monoclinic C3P3Ti4W2 (#15) by r²SCAN => worst-axis resistivity scaling figure of merit ρ0 × λ 26.4 ×10⁻¹⁶ Ω m²
orthorhombic Ba4O2Rh (#63) by r²SCAN+rVV10 => interband imaginary permittivity ε″ at 3 eV 6.5, interband imaginary permittivity ε″ at 5 eV 4.5
Fr2EuAgBr6 (Fm-3m) by r²SCAN+rVV10 => absolute value of the spin moment μS at the Eu site (SOC included) 6.33 μB, total spin magnetic moment with spin-orbit coupling 5.99 μB per formula unit
CuAu2Zn6 (Immm) by r²SCAN => 400–700 nm absorption cross section per volume of a sphere in water in the small-particle limit 18 μm²/μm³, 700–1350 nm absorption cross section per volume of a sphere in water in the small-particle limit 1.9 μm²/μm³
La8RhIrPt2 (P2/m), 193Ir Mössbauer spectrum by r²SCAN => isomer shift (IS) at the Ir site relative to Ir metal 3.55 mm/s
orthorhombic CuPd14Sb (#38) by r²SCAN => magnetization M 0.1 Bohr magnetons per atom
Mg6PdPt5 (Cmmm) by r²SCAN => optical reflectivity R at 450 nm 61 %, optical reflectivity R at 550 nm 62 %, optical reflectivity R at 633 nm 67 %, optical reflectivity R at 650 nm 67 %
orthorhombic Ca2MoO4 (#61) by r²SCAN+U => mean Bader basin volume V_Bader of Ca 12.1 Å³, mean Bader basin volume V_Bader of Mo 10.4 Å³, mean Bader basin volume V_Bader of O 14.5 Å³
monoclinic Br2CdCsI (#11) by r²SCAN+rVV10 => VB1–VB2 splitting 0.00 eV
monoclinic Br5GaNa4 (#12) by r²SCAN+rVV10 => enthalpy of formation -1.5 eV/atom
monoclinic PdSbSi (#14) by HSE06 => computed energy gap 0.0 eV
monoclinic NiRh3Se8 (#12) by r²SCAN+rVV10 => CIE 1976 lightness 76, CIELAB a* -1, b* coordinate in CIELAB colour space 0.00, C*ab 1
triclinic C9H11AlO2S (#2) by r²SCAN+rVV10 => electron band mass 4.10 m_e
Sc2AlB6 (Pbam) by r²SCAN => 11 component of the elastic stiffness tensor in Voigt notation 545 GPa, 12 component of the elastic stiffness tensor in Voigt notation 67.5 GPa, 13 component of the elastic stiffness tensor in Voigt notation 39.7 GPa, 22 component of the elastic stiffness tensor in Voigt notation 536 GPa, 23 component of the elastic stiffness tensor in Voigt notation 49.9 GPa, 33 component of the elastic stiffness tensor in Voigt notation 401 GPa
trigonal SbTe2 (#164) by r²SCAN+rVV10 => ⟨q_Bader⟩(Sb) 0.58 e, ⟨q_Bader⟩(Te) -0.29 e
tetragonal CuIn3Mg12 (#123) by r²SCAN => ⟨q_Bader⟩(Mg) 1.04 e, ⟨q_Bader⟩(Cu) -2.72 e, ⟨q_Bader⟩(In) -3.27 e